Calculated properties

fluorinated (010) surface of β-Ga2O3, with terminal and bridging F at 2.9 and 8.7 nm⁻² respectively, etch step *GaF2 + HCl(g) → *GaF2-Cl + H (on 1 O) (HCl splitting its H-Cl bond), at a site with one Ga that starts bonded to F at 1.75, F at 1.99, O at 1.87, O at 1.87 and O at 2.05 Å, 1.37 nm² cell by r²SCAN+rVV10 (remark: not checked against measurements; the surface is metastable, as it has a lower form) → energy change on adsorption of the intact reactant (negative if bound) -0.76 eV, reaction energy ΔE_r (product relative to isolated reactants) -0.75 eV
h-BN, Si replacing B (Si_B), total spin moment of 0 μB in the +1 charge state and 1 μB in the 0 charge state by HISS (remark: such values missed their lab check) → vertical optical ionization energy, electron to the conduction band, initial charge state 0 4.25 eV, vertical emission energy for radiative hole capture at charge state 0 2.01 eV
non-crystalline In-Zn oxide of metal composition In:Zn = 1:5, O atom (bonded to 1 In and 3 Zn; 2.91 Å from the defect) at interstitial H (charge -1; as a hydroxyl; nearest metals Zn at 2.4 Å, Zn at 2.5 Å, Zn at 2.7 Å, Zn at 2.8 Å and Zn at 2.8 Å) by r2SCAN meta-GGA (remark: not checked against measurements; a learned potential made the glass; it may ionize in a larger cell; metals trap two of the electrons, and in HSE06 such forms are almost never as stable as charge +1; without the cell's charged background, about 0.2 eV higher per unit of positive charge; with the core hole its sign may differ) → O 1s binding energy shift without final-state effects, relative to the O average in the defect-free film -0.10 eV, initial-state contribution to the O 1s binding energy shift, referenced to the same atom with no defect present -0.07 eV
(Sc,W)-codoped HfO2 in the non-polar Pbcn phase, with Sc on 12.5% and W on 6.25% of cation sites, cell and ions relaxed to zero stress, single Hf26Sc4W2O64 SQS cell by r²SCAN+rVV10 → effective coordination number of O 2.8, mean interatomic distance from O to its bonded neighbors 2.057 Å
Cu (Fm-3m), ordered substitutional alloy with Cr occupying 1/16 of the Cu sites, Cu15Cr, no net charge, symmetry Im-3m, stretched along [110], other stresses zero by r2SCAN meta-GGA → ΔV/V_0 at 8.8% tensile strain 1.6 %, ΔV/V_0 at 10% tensile strain 1.5 %
diffusion of the pair of substitutional S and a vacancy on Si sites in bulk CoSi2 by DFT (PBEsol) (remark: the same calculation in r2SCAN missed its lab check) → migration energy (E_m) 1.86 eV
4H-SiC(11-20) with 14.9 O per nm² adsorbed onto the initially bare surface, periodic surface cell, 1.07 nm² in area by r²SCAN+rVV10 (remark: a lower structure may exist; a rebuilt layer, which a real surface needn't reach; from a provisional projection) → initial-state average ICOHP of the back bonds to C left unbroken, for surface Si that gains 1 added O neighbors -7.04 eV, bond-averaged ICOHP for intact back bonds from surface Si with 1 added O to neighboring C, after modification -7.02 eV
TiN(001)/m-HfO2(010)/TiN(001) stack with 7.5 extra O atoms per nm², N atom (bonded to 6 Ti at 2.09 to 2.24 Å; 2.9 Å from the defect's centre; 4.4 Å into the electrode from the electrode's other outer plane) at O on N's site (4.4 Å into the electrode from the electrode's outer plane) in a stack by LAK ΔSCF on r²SCAN geometries (remark: atoms' shifts narrowly missed their lab check; one small model of the interface) → Fermi-level-referenced N 1s binding energy (calibrated with one measured line) 396.87 eV, N 1s core-level shift relative to the mean binding energy inside the defect-free electrode -0.13 eV
V_Si near the interface of SiO2 on the 4H polytype of SiC, (11-20) face, d = 0.7 Å into 4H-SiC (interface 1), bonds to 3 C + 1 O by HISS (remark: one site in one model; the defect moves or rebonds away from this site; includes a wider rearrangement of the stack; the same calculation in HSE06 missed its lab check) → effective Hubbard correlation energy U of the defect at charge +1 1.96 eV
α-quartz GeO2 (P3_121), Hf-vacancy pair (Hf_Ge–V_Ge), charge 0, atom: O with 1 Ge at 1.72 Å and 1 Hf at 2.01 Å, 2.0 Å from the defect by PBEsol ΔSCF on r²SCAN geometries (remark: such values missed their lab check) → E_B(O 1s) − E_B(O 1s, perfect crystal) -1.12 eV
Bi adatom on bare TaC(100) by r²SCAN+rVV10 → shortest interatomic distance to C at the equilibrium adsorption site (lowest in energy) 2.28 Å, perpendicular height over the clean surface's highest atom, in the most favorable site 2.15 Å, Bader charge at the lowest-energy site -0.11 e, size of the adatom's Hirshfeld spin moment at its lowest-energy binding site 0.00 μ_B
clean (110) surface of AlSb, reaction GaCl3(g) → GaCl2* + Cl* (dissociative adsorption; GaCl2 goes to the Sb atom and Cl to the Al atom) at two bonded surface atoms (bare Al and bare Sb), slab model with a 1.61 nm² lateral cell by transition-state theory on r²SCAN+rVV10 (remark: this method missed its lab check on barriers; the saddle may be that of another motion) → log10 of the rate coefficient in s⁻¹ for crossing the barrier out of the adsorbed state at 400 °C 8.8, log10 of the rate coefficient in s⁻¹ for crossing the barrier out of the adsorbed state at 550 °C 9.6, log10 of the rate coefficient in s⁻¹ for crossing the barrier out of the adsorbed state at 700 °C 10.2
amorphous oxide with a metal composition of In:Ga:Zn = 2:3:1, O atom (bonded to 1 In and 2 Ga; 2.79 Å from the defect) at an O vacancy with one H 2.1 Å away (charge -1; as H on metal; the missing O was bonded to 1 In and 2 Ga; the metals nearest to the vacant site are Ga at 1.6 Å, Ga at 1.6 Å, In at 2.3 Å, Ga at 3.5 Å and Ga at 3.8 Å) by HSE06 on r²SCAN geometries (remark: such values missed their lab check; a learned potential made the glass; metals trap two of the electrons, and in HSE06 such forms are almost never as stable as charge +1) → NQCC C_Q for ¹⁷O 5.40 MHz
amorphous oxide with a metal composition of In:Ga:Zn = 2:1:1, In atom (neighbours O at 2.09, 2.10, 2.10, 2.14 and 2.17 Å; nearest metal Zn at 3.02 Å; 4.47 Å from the defect) at an O vacancy holding one H (charge 0; as H on metal; the missing O was bonded to 1 In, 1 Ga and 1 Zn; nearest metals Ga at 1.7 Å, Zn at 1.9 Å, In at 2.5 Å, In at 3.7 Å and In at 3.9 Å) by r2SCAN meta-GGA (remark: not checked against measurements; a learned potential made the glass; it may ionize in a larger cell; this method's Ga and In couplings were 30 to 70% too small in two measured radicals; the isotropic part lacks core polarization; this form is never the stable one in HSE06) → ¹¹⁵In isotropic hyperfine coupling constant 54.8 MHz, ¹¹⁵In hyperfine interaction along the principal axis of weakest coupling 52.7 MHz, ¹¹⁵In A-tensor principal value (middle by absolute value) 53.0 MHz, ¹¹⁵In hyperfine coupling tensor principal component (largest in magnitude) 58.5 MHz
a shorted capacitor of tetragonal (P4mm) PbZr0.5Ti0.5O3 (001) between TiN(001) electrodes, 16 cation planes thick, ending in (Zr,Ti)O2 below and PbO above, ordered alloy, rock-salt TiN strained to fit the film, abrupt single-domain model, polarized away from the top interface by PBEsol with a finer k-mesh on r²SCAN+rVV10 geometries (remark: the same calculation in HSE06 missed its lab check; the electrode is strained by up to 5.5%; sensitive to spin; carriers spilled into the film in r2SCAN+rVV10, so barriers and fields reflect a pinned band edge, not the interface; electrons in the film probably pin an interface's barrier) → electron Schottky barrier height with polarization pointing away from the interface 0.13 eV, E_C − E_F at the interface that the polarisation points towards -0.23 eV, hole Schottky barrier height with polarization pointing away from the interface 2.26 eV, φ_Bp at the interface where P points from the film into the electrode 2.62 eV
gas-phase dissociative ionization e⁻ + TiCl3(dmae) → TiCl2(dmae)⁺ + Cl + 2 e⁻, dmae: 2-dimethylaminoethoxo by ωB97M-V//ωB97X-D3(BJ) (remark: not checked against measurements) → thermodynamic threshold (T = 0 K) 10.20 eV
zircon (ZrSiO4), W interstitial (W_i) by r2SCAN meta-GGA → closest tungsten–oxygen distance, charge state +4 1.78 Å
hydroxylated anatase TiO2(001) with 4.7 terminal OH/nm², reaction O-H* + Ti(NEtMe)4 → O-Ti(NEtMe)3* + HNEtMe (first ligand exchange), slab model with a 1.28 nm² lateral cell by r²SCAN+rVV10 (remark: not checked against measurements) → energy change on going from the separated reactants to the separated products -1.70 eV, E_rxn at the most stable site found (separated products vs. separated reactants) -1.79 eV, ΔE_rxn from the separated reactants to the adsorbed products, prior to desorption -1.88 eV, product desorption energy 0.18 eV
polar orthorhombic (Pca21) Hf0.5Zr0.5O2 with Mg on 6.25% of the cation sites and Nb on 12.5% of the cation sites, stress-free, one quasi-random Hf13Zr13Nb4Mg2O64 cell by r²SCAN+rVV10 → volume per cation 33.08 Å3, mean polar displacement of the anions from their fluorite sites 0.278 Å
reaction Ti(CH3)2Cp2* → Ti(CH2)(CH3)Cp2* + H* on Si-terminated C54-TiSi2(111) precovered with 8.8 Si per nm², slab area 1.82 × 10⁻¹⁴ cm² per cell by harmonic transition-state theory on rev-vdW-DF2 (remark: this method missed its lab check on clean surfaces' barriers; the search may have missed a lower arrangement of the layer; only an estimate, as no saddle converged; may be too fast, as any rise to the separated fragments isn't counted) → log10 of the reactive sticking coefficient at 300 °C -4.1
amorphous oxide with a metal composition of In:Ga:Zn = 1:1:2, Zn atom (with a share of the trapped electrons; neighbours O at 1.97, 2.05 and 2.12 Å; nearest metal In at 2.60 Å; 2.46 Å from the defect) at interstitial H (charge -1; as a hydroxyl; nearest metals Zn at 2.5 Å, Zn at 2.5 Å, Zn at 2.7 Å, Ga at 2.8 Å and In at 3.1 Å) by r²SCAN ΔSCF (remark: not checked against measurements; a learned potential made the glass; it may ionize in a larger cell; metals trap two of the electrons, and in HSE06 such forms are almost never as stable as charge +1; includes a lasting rearrangement of the glass; without the cell's charged background, about 0.2 eV higher per unit of positive charge) → E_B(Zn 2p) − ⟨E_B(Zn 2p, defect-free film)⟩ -0.46 eV
amorphous HfO2 with 6.7 OH groups/nm², Cl atom (bonded to Ga; accepting an H bond from O; one of 2 alike) of intact adsorbed GaCl3, at a coverage of 0.84/nm² by r²SCAN ΔSCF on r²SCAN+rVV10 geometries (remark: its lab check passed, but had no case like this; one small patch, and a learned potential made the glass; a bond of the surface opens) → Cl 2p3/2 core ionization energy (relative to the vacuum level of the surface with no adsorbate, calibrated using one experimental peak) 204.06 eV
TiN (Fm-3m), (375) surface plane, unreconstructed, vicinal to Ti-terminated (111), second-lowest-energy step-edge termination (PBEsol, midway chemical potentials), least-coordinated atom Ti with 2 neighbours, stoichiometric by r²SCAN+rVV10 on rescaled PBEsol geometries (remark: not checked against measurements; run without spin, though a magnetic state lies lower) → electron work function 3.9 eV [experimental value: TiN (Fm-3m): work function = 4.7 eV]
uncoated RuAl(110) substrate, ordered monolayer of the carboxylic acid C12H25NO2 (R-COOH → RCOO* + ½ H2, R = 11-aminoundecyl), coverage 3.19 molecules nm⁻², 2 per surface cell by rev-vdW-DF2 (remark: this kind of calculation missed its lab check; r2SCAN+rVV10's magnetism here may be an artefact) → monolayer thickness (top atom of the uncoated surface to top atom of the molecules, excluding H) 10.9 Å